clean AlN(10-10) surface, surface Al atom (bonded to 3 N, and to Cl of the adsorbate; level with the adsorbate-free surface's top heavy atom; Al-N 1.88 to 1.94 Å, Al-adsorbate Cl 2.33 Å; one of 2 alike) beside the adsorbed product of the step TiCl4 → TiCl3* + Cl*, coverage 1.08 per nm²
functional: r2SCAN ΔSCF on r2SCAN+rVV10 geometries
remark: its lab check passed, but had no case like this; its calibration, in a metal, may not carry over; the product may have lower forms
BE(Al 2p3/2) relative to E_vac of the surface prior to adsorption (single-line experimental calibration): 78.84 eV